an optimally tuned hybrid (PBE-based, with a spin-orbit correction) run on Rb2KYBr6 (rubidium potassium yttrium bromide) (space group P21/c) finished: theoretical difference between the minimum direct gap and the fundamental gap with the optimally tuned hybrid functional = 0.00 eV
an optimally tuned hybrid (PBE-based, with a spin-orbit correction) run on Rb2TeS2 (space group Imm2) finished: theoretical difference between the minimum direct gap and the fundamental gap with the optimally tuned hybrid functional = 0.09 eV
an optimally tuned hybrid (PBE-based) run on K2TiO3 (space group Cmcm) finished: theoretical difference between the minimum direct gap and the fundamental gap with the optimally tuned hybrid functional = 0.00 eV, SR exact-exchange weight from optimal tuning = 24.4 %, position variance ⟨r²⟩ − ⟨r⟩² of the tuning Wannier function = 1.15 Å²
an optimally tuned hybrid (PBE-based, with a spin-orbit correction) run on MgZnTe2 (space group I-42d) finished: theoretical difference between the minimum direct gap and the fundamental gap with the optimally tuned hybrid functional = 0.00 eV